Computed values

When μ-Nb$_{6}$Co$_{7}$ is calculated with DFT-r2SCAN, the maximum phonon frequency is 321 cm⁻¹, the mean vibrational frequency is 183 cm⁻¹, the Debye temperature from the first moment of the phonon density of states is 350 K, the widest gap in the phonon density of states is 0 cm⁻¹, the ZPE is 34.0 meV per atom and the c$_{v}$ at 298 K is 0.312 kJ/(kg K).

We ran DFT-r2SCAN on Ca$_{5}$Ge$_{2}$P$_{6}$ in Pbam (remark: may be too low, without LO-TO splitting) and found that its maximum phonon frequency is 368 cm⁻¹.

We ran DFT-r2SCAN on Ag$_{4}$ZrF$_{10}$ in I4/m (remark: has imaginary modes; may be too low, without LO-TO splitting) and found that its maximum phonon frequency is 517 cm⁻¹.

We ran r2SCAN+rVV10 on ScSbTe$_{3}$ in Pnma and found that its maximum phonon frequency is 258 cm⁻¹, its highest LO phonon frequency at Γ is 258 cm⁻¹, its mean vibrational frequency is 115 cm⁻¹, its Debye temperature from the first moment of the phonon density of states is 221 K, its widest gap in the phonon density of states is 0 cm⁻¹ and its ZPE is 21.4 meV per atom.

We ran r2SCAN+U on double perovskite Y$_{2}$NiMnO$_{6}$ and found that its maximum phonon frequency is 673 cm⁻¹, its highest LO phonon frequency at Γ is 667 cm⁻¹, its mean vibrational frequency is 357 cm⁻¹, its Debye temperature from the first moment of the phonon density of states is 685 K, its widest gap in the phonon density of states is 10 cm⁻¹ and its ZPE is 66.4 meV per atom.

When wurtzite-stannite Cu$_{2}$CdSiS$_{4}$ is calculated with DFT-r2SCAN, the maximum phonon frequency is 537 cm⁻¹, the highest LO phonon frequency at Γ is 537 cm⁻¹, the mean vibrational frequency is 227 cm⁻¹, the Debye temperature from the first moment of the phonon density of states is 435 K, the widest gap in the phonon density of states is 101 cm⁻¹ and the ZPE is 42.2 meV per atom.

When Ga$_{2}$Al$_{4}$O$_{9}$ in P$\bar{3}$c1 is calculated with DFT-r2SCAN, the maximum phonon frequency is 844 cm⁻¹, the highest LO phonon frequency at Γ is 844 cm⁻¹, the mean vibrational frequency is 462 cm⁻¹, the Debye temperature from the first moment of the phonon density of states is 886 K, the widest gap in the phonon density of states is 0 cm⁻¹ and the ZPE is 85.8 meV per atom.

We ran DFT-r2SCAN on Hf$_{2}$Pt$_{2}$InBi in I$\bar{4}$2d and found that its maximum phonon frequency is 182 cm⁻¹, its mean vibrational frequency is 124 cm⁻¹, its Debye temperature from the first moment of the phonon density of states is 238 K, its widest gap in the phonon density of states is 0 cm⁻¹, its ZPE is 23.1 meV per atom and its c$_{v}$ at 298 K is 0.135 kJ/(kg K).

When Sm$_{2}$ZrS$_{5}$ in Pnma is calculated with DFT-r2SCAN, the maximum phonon frequency is 359 cm⁻¹, the highest LO phonon frequency at Γ is 355 cm⁻¹, the mean vibrational frequency is 201 cm⁻¹, the Debye temperature from the first moment of the phonon density of states is 386 K, the widest gap in the phonon density of states is 0 cm⁻¹ and the ZPE is 37.4 meV per atom.

We ran r2SCAN+rVV10 on K$_{2}$NiAs$_{2}$ in Cmcm and found that its maximum phonon frequency is 337 cm⁻¹, its highest LO phonon frequency at Γ is 337 cm⁻¹, its mean vibrational frequency is 136 cm⁻¹, its Debye temperature from the first moment of the phonon density of states is 261 K, its widest gap in the phonon density of states is 24 cm⁻¹ and its ZPE is 25.3 meV per atom.

When PbAl$_{2}$O$_{4}$ in Ama2 is calculated with DFT-r2SCAN, the maximum phonon frequency is 950 cm⁻¹, the highest LO phonon frequency at Γ is 950 cm⁻¹, the mean vibrational frequency is 412 cm⁻¹, the Debye temperature from the first moment of the phonon density of states is 791 K, the widest gap in the phonon density of states is 46 cm⁻¹ and the ZPE is 76.7 meV per atom.

When KZnCrF6 in P-31c is calculated with r2SCAN+U, the maximum phonon frequency is 588 cm⁻¹, the mean vibrational frequency is 273 cm⁻¹, the Debye temperature from the first moment of the phonon density of states is 524 K, the widest gap in the phonon density of states is 54 cm⁻¹, the ZPE is 50.8 meV per atom and the c$_{v}$ at 298 K is 0.700 kJ/(kg K).

We ran r2SCAN+U on K$_{2}$Co(SeO$_{4}$)$_{2}$·2H$_{2}$O in P$\bar{1}$ and found that its maximum phonon frequency is 3599 cm⁻¹, its highest LO phonon frequency at Γ is 3599 cm⁻¹, its mean vibrational frequency is 643 cm⁻¹, its Debye temperature from the first moment of the phonon density of states is 1233 K, its widest gap in the phonon density of states is 1740 cm⁻¹ and its ZPE is 119.5 meV per atom.

We ran r2SCAN+U on YFeW$_{2}$O$_{8}$ in P$\bar{1}$ and found that its maximum phonon frequency is 903 cm⁻¹, its highest LO phonon frequency at Γ is 903 cm⁻¹, its mean vibrational frequency is 365 cm⁻¹, its Debye temperature from the first moment of the phonon density of states is 700 K, its widest gap in the phonon density of states is 0 cm⁻¹ and its ZPE is 67.9 meV per atom.

We ran DFT-r2SCAN on PrZnSbO in P4/nmm and found that its maximum phonon frequency is 509 cm⁻¹, its highest LO phonon frequency at Γ is 504 cm⁻¹, its mean vibrational frequency is 183 cm⁻¹, its Debye temperature from the first moment of the phonon density of states is 350 K, its widest gap in the phonon density of states is 87 cm⁻¹ and its ZPE is 34.0 meV per atom.

When GaGeS in R$\bar{3}$m is calculated with r2SCAN+rVV10, the maximum phonon frequency is 330 cm⁻¹, the mean vibrational frequency is 205 cm⁻¹, the Debye temperature from the first moment of the phonon density of states is 393 K, the widest gap in the phonon density of states is 30 cm⁻¹, the ZPE is 38.1 meV per atom and the c$_{v}$ at 298 K is 0.390 kJ/(kg K).

Measurements on FeS2 (Pa-3) find a Debye temperature of 645 K (from Debye-type fit to thermal expansion). We ran DFT-r2SCAN on orthorhombic FeS$_{2}$ and found that its maximum phonon frequency is 460 cm⁻¹, its mean vibrational frequency is 324 cm⁻¹, its Debye temperature from the first moment of the phonon density of states is 622 K, its widest gap in the phonon density of states is 0 cm⁻¹, its ZPE is 60.3 meV per atom and its c$_{v}$ at 298 K is 0.507 kJ/(kg K).

We ran DFT-r2SCAN on Fe2Al3Si3 in P21/c and found that its maximum phonon frequency is 512 cm⁻¹, its mean vibrational frequency is 286 cm⁻¹, its Debye temperature from the first moment of the phonon density of states is 549 K, its widest gap in the phonon density of states is 11 cm⁻¹, its ZPE is 53.2 meV per atom and its c$_{v}$ at 298 K is 0.608 kJ/(kg K).

We ran DFT-r2SCAN on Ca$_{2}$Ag$_{3}$RuO$_{6}$ in C2/m and found that its maximum phonon frequency is 677 cm⁻¹, its mean vibrational frequency is 300 cm⁻¹, its Debye temperature from the first moment of the phonon density of states is 575 K, its widest gap in the phonon density of states is 9 cm⁻¹, its ZPE is 55.7 meV per atom and its c$_{v}$ at 298 K is 0.405 kJ/(kg K).

We ran DFT-r2SCAN on Cu$_{2}$Ga$_{2}$TeSe$_{3}$ in C2 and found that its maximum phonon frequency is 252 cm⁻¹, its highest LO phonon frequency at Γ is 252 cm⁻¹, its mean vibrational frequency is 148 cm⁻¹, its Debye temperature from the first moment of the phonon density of states is 284 K, its widest gap in the phonon density of states is 20 cm⁻¹ and its ZPE is 27.5 meV per atom.

When YNbN$_{2}$ in P6$_{3}$/mmc is calculated with DFT-r2SCAN (remark: may be too low, without LO-TO splitting), the maximum phonon frequency is 672 cm⁻¹.

When MoFeGe in F-43m is calculated with DFT-r2SCAN (remark: may be too low, without LO-TO splitting), the maximum phonon frequency is 393 cm⁻¹.

We ran r2SCAN+U on α-MnMoO4-type CrVO$_{4}$ and found that its maximum phonon frequency is 1026 cm⁻¹, its highest LO phonon frequency at Γ is 1022 cm⁻¹, its mean vibrational frequency is 425 cm⁻¹, its Debye temperature from the first moment of the phonon density of states is 816 K, its widest gap in the phonon density of states is 59 cm⁻¹ and its ZPE is 79.1 meV per atom.

We ran DFT-r2SCAN on Rb6Si2O7 in P21/c and found that its maximum phonon frequency is 969 cm⁻¹, its highest LO phonon frequency at Γ is 969 cm⁻¹, its mean vibrational frequency is 305 cm⁻¹, its Debye temperature from the first moment of the phonon density of states is 585 K, its widest gap in the phonon density of states is 188 cm⁻¹ and its ZPE is 56.8 meV per atom.

We ran r2SCAN+rVV10 on defect chalcopyrite CdIn$_{2}$Te$_{4}$ and found that its maximum phonon frequency is 185 cm⁻¹, its highest LO phonon frequency at Γ is 185 cm⁻¹, its mean vibrational frequency is 105 cm⁻¹, its Debye temperature from the first moment of the phonon density of states is 201 K, its widest gap in the phonon density of states is 11 cm⁻¹ and its ZPE is 19.5 meV per atom.

We ran r2SCAN+rVV10 on Li2CeBr6 in P-31m and found that its maximum phonon frequency is 279 cm⁻¹, its highest LO phonon frequency at Γ is 278 cm⁻¹, its mean vibrational frequency is 126 cm⁻¹, its Debye temperature from the first moment of the phonon density of states is 242 K, its widest gap in the phonon density of states is 30 cm⁻¹ and its ZPE is 23.4 meV per atom.

We ran r2SCAN+rVV10 on TiP$_{2}$O$_{6}$F$_{2}$ in P$\bar{3}$ and found that its maximum phonon frequency is 1276 cm⁻¹, its highest LO phonon frequency at Γ is 1259 cm⁻¹, its mean vibrational frequency is 500 cm⁻¹, its Debye temperature from the first moment of the phonon density of states is 959 K, its widest gap in the phonon density of states is 261 cm⁻¹ and its ZPE is 93.0 meV per atom.

We ran DFT-r2SCAN on Ga$_{5}$As$_{3}$S$_{3}$ in Pmm2 and found that its maximum phonon frequency is 432 cm⁻¹, its highest LO phonon frequency at Γ is 432 cm⁻¹, its mean vibrational frequency is 200 cm⁻¹, its Debye temperature from the first moment of the phonon density of states is 384 K, its widest gap in the phonon density of states is 19 cm⁻¹ and its ZPE is 37.2 meV per atom.

When Al$_{2}$SiSe in I$\bar{4}$2d is calculated with DFT-r2SCAN, the maximum phonon frequency is 496 cm⁻¹, the highest LO phonon frequency at Γ is 496 cm⁻¹, the mean vibrational frequency is 249 cm⁻¹, the Debye temperature from the first moment of the phonon density of states is 477 K, the widest gap in the phonon density of states is 12 cm⁻¹ and the ZPE is 46.2 meV per atom.

We ran r2SCAN+U on Bi$_{2}$NiZrO$_{6}$ in P2$_{1}$/c and found that its maximum phonon frequency is 644 cm⁻¹, its mean vibrational frequency is 277 cm⁻¹, its Debye temperature from the first moment of the phonon density of states is 532 K, its widest gap in the phonon density of states is 37 cm⁻¹, its ZPE is 51.6 meV per atom and its c$_{v}$ at 298 K is 0.315 kJ/(kg K).

When HfGa$_{2}$ in I4$_{1}$/amd is calculated with DFT-r2SCAN, the maximum phonon frequency is 243 cm⁻¹, the mean vibrational frequency is 145 cm⁻¹, the Debye temperature from the first moment of the phonon density of states is 277 K, the widest gap in the phonon density of states is 0 cm⁻¹, the ZPE is 26.9 meV per atom and the c$_{v}$ at 298 K is 0.225 kJ/(kg K).

When YCuF$_{5}$ in C2/c is calculated with DFT-r2SCAN, the maximum phonon frequency is 658 cm⁻¹, the highest LO phonon frequency at Γ is 658 cm⁻¹, the mean vibrational frequency is 257 cm⁻¹, the Debye temperature from the first moment of the phonon density of states is 492 K, the widest gap in the phonon density of states is 14 cm⁻¹ and the ZPE is 47.7 meV per atom.